Simulation summary

freestanding (110)-oriented tetragonal ZrO$_2$ (P42/nmc) thin film with a thickness of 8 cation layers, indexed on a 3.6 × 3.6 × 5.2 Å cell, with 2 × (O replaced by 2 F) on each face per 26 Å² cell; r2SCAN+rVV10 (remark: not checked against measurements; it may have no barrier to the lower form; only metastable); average metal–fluorine bond distance for surface F bonded to 2 cations 2.12 Å; average net atomic charge (Bader) of surface fluorine with 2 cation neighbors -0.75 e